According to DFT-r2SCAN, Au6 Hf1 Nb1 (space group #12) has an asymmetry parameter η of the Hf EFG tensor of 0.25. According to DFT-HSE06, Ga2 Mn1 O8 Sb1 (space group #65) has a calculated energy band gap of 0.71 eV. At the DFT-r2SCAN level, the 193Ir Mössbauer spectrum of Y3IrAl3Ge2 (space group P-62m) shows an iridium quadrupole splitting Δ of 0.13 mm/s, an iridium electric field gradient (Vzz) of 0.85 ×10²¹ V/m² and an asymmetry parameter η of the Ir EFG tensor of 0.00. According to DFT-r2SCAN, Fe4 Mn1 Ti5 (space group #123) has an asymptotic Curie temperature of 556 K. According to DFT-r2SCAN, Ag4 Au2 Bi3 (space group #12) has a gold electric field gradient (Vzz) of 13.4 ×10²¹ V/m², an asymmetry parameter η of the Au EFG tensor of 0.13, an Au NQCC (absolute value) of 177 MHz and a highest pure quadrupole resonance frequency of gold of 88.7 MHz. At the r2SCAN+rVV10 shifted to the HSE06 gap level, LiAu2F8 (space group C2/m) shows a real refractive index (589 nm) of 1.20. At the r2SCAN+rVV10 level, Ba2ScGaSe5 (space group Cmc21) shows a Ga rms displacement from equilibrium along a, ⟨u_a²⟩^(1/2), at 298 K of 0.098 Å, an rms displacement of Ga along the b axis at 298 K of 0.107 Å, a root mean square atomic displacement (Ga, ∥ c, 298 K) of 0.112 Å, a Se rms displacement from equilibrium along a, ⟨u_a²⟩^(1/2), at 298 K of 0.096 Å, an rms displacement of Se along the b axis at 298 K of 0.106 Å and a root mean square atomic displacement (Se, ∥ c, 298 K) of 0.106 Å. At the r2SCAN+U level, Cr1 O6 V2 (space group #2) shows a magnetic moment per atom of 0.44 μB per atom. According to r2SCAN+rVV10, monolayer TiS3 on Sc(10-10) (remark: the sheet didn't stay whole) has an interfacial separation d_int of 1.485 Å. At the DFT-r2SCAN level, 193Ir Mössbauer spectroscopy of Ir2 Sn2 Sr1 (space group #139) shows an iridium quadrupole splitting Δ of -0.15 mm/s, an iridium electric field gradient (Vzz) of -0.95 ×10²¹ V/m² and an asymmetry parameter η of the Ir EFG tensor of 0.00. At the r2SCAN+rVV10 with HSE06 band edges level, an interstitial Ti atom (Ti_i) in zinc-blende cadmium telluride (space group #216) (in the growth that favours it most) (remark: further charges may be stable) shows a ΔEf(q = +4) with the Fermi energy at the VBM of -0.09 eV, a ΔEf(q = +3) with the Fermi energy at the VBM of -0.36 eV and a ΔEf(q = +2) with the Fermi energy at the VBM of -0.01 eV. According to DFT-HSE06, Ag1 Mo1 O8 S2 (space group #12) has a max. abs. magnetic moment per Mo atom (within atomic spheres) of 1.77 Bohr magnetons. According to DFT-r2SCAN, a neutral Sn vacancy in CaCuSn (space group Imm2) (site 4d at 0 0.1 0.71, Sn-rich) (remark: ends as Cu on Sn's site beside a vacancy of Cu) has a total moment difference (final − initial) of 0.0 Bohr magnetons. According to HSE06+SOC, electrons in BaCaAlF7 (space group P2/c) has a thermoelectric power at 900 K and a carrier density of 1e+18 cm⁻³ of -551 μV K⁻¹, a thermoelectric power at 900 K and a carrier density of 1e+19 cm⁻³ of -354 μV K⁻¹ and a thermoelectric power at 900 K and a carrier density of 1e+20 cm⁻³ of -168 μV K⁻¹. At the r2SCAN+SOC level, Al2 Ca5 Sb6 (space group #55) (remark: The undoped crystal's own electrons and holes change the coefficient by 10 μV/K or more up to 10¹⁹ per cm³ at 600 K and up to 10²⁰ at 900 K, and the second set's often at heavier doping and lower temperature too. Those values hang on the gap, and on giving electrons and holes the same relaxation time. r2SCAN usually makes a gap too narrow. HSE06 gives these bands a gap of 0.55 eV) shows an undoped Seebeck coefficient at 600 K of 1 μV K⁻¹. At the r2SCAN with HSE06 band edges level, antisite W on the Bi sublattice (W_Bi) in Bi2 O9 W2 (space group #60) (remark: further charges may be stable) shows a charge-state transition level (2+/3+) referenced to the VBM of 2.72 eV and a charge-state transition level (2+/3+) under the CBM of 0.85 eV.